DFT results

compound	symmetry	case	method	remark	result
Mn2Pd3	I4/mmm	-	r2SCAN	not the ground state	lattice constant a 3.064 Å; lattice constant c 16.01 Å
Ti3Ge	I4/mmm	Si substituting for Ge, 1 in 9	r2SCAN	-	density of states within about 0.4 eV of the Fermi level 1.001 states/eV per atom
CaLa₂Cu₂O₆	I4/mmm, #139	-	r2SCAN+D3(BJ)	-	density of states within about 0.4 eV of the Fermi level 0.146 states/eV per atom
Sn₂HfF₈	-	neutral tin vacancy (VSn) in a sheet, 33-site supercell	HISS	-	computed widest gap near the Fermi level 6.143 eV; computed gap between filled and empty levels 6.143 eV
Hf4TaSSe9	P1	neutral Se vacancy (site 2 of 9), 30-atom cell, from the pure elements	r2SCAN	doubtful: it includes the strain energy of another functional's geometry	formation energy 3.46 eV
Ba₂Ag₄Ga₃Al	C222, #21	-	PBEsol	-	density of states within about 0.4 eV of the Fermi level 0.599 states/eV per atom
Tl₈S₂TeSe	P1̄, #2	-	HSE06	doubtful: it relaxed to a cell whose proportions differ from the given one's by over 8%	transverse speed of sound in a polycrystal 0.868 km/s; elastic Debye temperature 87.86 K
TlPS3	Immm	(110) surface, 15.4 Å film	PET-OMAD-S (machine-learned potential)	-	surface energy 0.06 J/m2
Y₃ScIr₄	P4/mmm, #123	-	r2SCAN	-	lattice constant a 3.304 Å; lattice constant c 13.95 Å; density 11.78 g/cm³; mean distance to the nearest neighbour 2.891 Å; shortest distance between two atoms 2.807 Å
La₃Pt₉ZnB₂	P3̄m1, #164	phosphorus-on-boron substitution (PB), 1 in every 4 substituted	r2SCAN	-	lattice constant a 5.758 Å; lattice constant c 9.737 Å; mean distance from the doped site to its 6 nearest neighbours 2.434 Å; change in volume per atom 2.760 %
Al₅PAsSb₃	R3m, #160	germanium-on-aluminum substitution (GeAl) (next to 3 P and 1 Sb), 1 in every 20 substituted	r2SCAN	-	substitution energy 1.69 eV
triclinic copper(II) tungstate	P1̄, #2	tellurium-on-copper substitution (TeCu), 1 in every 4 substituted	PBEsol	not the ground state	density of states within about 0.4 eV of the Fermi level 0.293 states/eV per atom; spin polarisation near the Fermi level -51.51 %; net spin moment of the cell 1 μB; largest spin moment on one atom 0.311 μB
Co₆NiCu₃	P3m1, #156	manganese-on-copper substitution (MnCu) (site 2 of 3), dopant: Mn, 16.7%	PBEsol	-	density of states within about 0.4 eV of the Fermi level 1.027 states/eV per atom; spin polarisation near the Fermi level -40.74 %; net spin moment of the cell 17.77 μB; largest spin moment on one atom 1.641 μB
Hg₂Zn₃Se₃Te₂ (112̄0)	R3m, #160	4.2 Å thick film	MACE-MPA-0 (machine-learned potential)	-	surface energy 0.10 J/m2
CrB-type manganese monoboride (001)	-	13.2 Å thick film	HSEsol	doubtful: it includes the strain energy of another functional's geometry	surface energy 2.81 J/m2
In₄GaAs₅ (112̄0)	R3m, #160	8.5 Å thick film	LAK	-	electron affinity 3.84 eV
IrRhNi₂Al₄	P4/mmm, #123	-	r2SCAN	-	computed band gap 0.00 eV
La₂FeSnO₆	R3̄, #148	neutral tin vacancy (VSn), 40-site supercell	r2SCAN	not the ground state	mean outward shift of the defect site's first shell of neighbours 0.217 Å; largest shift of a host atom 0.762 Å
TiMo₅Al₂	P4̄m2, #115	germanium-on-aluminum substitution (GeAl), 1 in every 8 substituted	PBEsol	-	substitution energy -0.38 eV
C15 YbRh₂	-	iridium-on-rhodium substitution (IrRh), 1 in every 16 substituted	LDA	doubtful; 4f moments left out	net spin moment of the cell 0.002 μB
Ti5Si3	P63/mcm	Ag substituting for Ti (8-fold site), 1 in 30	HSE06	-	density of states within about 0.4 eV of the Fermi level 0.442 states/eV per atom
PdNiP	-	(100) film, about 14 Å thick (on the ordered crystal's own axes), with Mn for the outermost Ni	PBEsol	-	mean distance to the nearest neighbour 2.274 Å; height between the outermost atoms 12.89 Å; distance from a replaced site to the nearest atom of the rest of the film 2.257 Å
Ti₄V₂C₃N₃	P3m1, #156	neutral carbon self-interstitial (Cᵢ), 48-atom supercell, elemental reference states	r2SCAN	-	formation energy 5.45 eV
BaTiO3	P21/m	(001) surface, 12.6 Å film	r2SCAN+rVV10+SOC	-	ionization energy 5.43 eV
Mg4Au2Sn	R-3m	(10-11) surface, 11.9 Å film	HSE06	-	work function 3.61 eV
CdZn₅S₃Se₃	Cm, #8	lithium-on-zinc substitution (LiZn) (site 3 of 5), 1 in every 15 substituted	r2SCAN+D4	-	computed widest gap near the Fermi level 2.076 eV; computed gap between filled and empty levels 0.000 eV
Au₅Cu (010)	Amm2, #38	7.1 Å thick film	r2SCAN	-	surface energy 1.10 J/m2
Pd₄NiAlP	P4/mmm, #123	neutral nickel vacancy (VNi), 28-site supercell	PBEsol+DMFT	-	largest lasting moment of a d shell in the paramagnet 0.089 μB; largest instantaneous moment of a d shell 0.989 μB
Na₂CdTiO₄ (100)	I4̄, #82	12.7 Å thick film	LDA	doubtful: it includes the strain energy of another functional's geometry	surface energy 0.99 J/m2
Sr₂ZnAl₃ (010)	Cm, #8	9.4 Å thick film	r2SCAN	-	computed band gap 0.00 eV
Cu₃PS₂Se₂	Pmn2₁, #31	antimony-on-selenium substitution (SbSe) (site 1 of 2), 1 in every 8 substituted	r2SCAN+D4	doubtful: the moment doesn't fit the electron count, so bands are partly filled on this k-mesh	net spin moment of the cell 0.852 μB; largest spin moment on one atom 0.160 μB
La₂AuAl₆Ge₄	R3̄m, #166	-	r2SCAN	-	volume 21.4 Å³/atom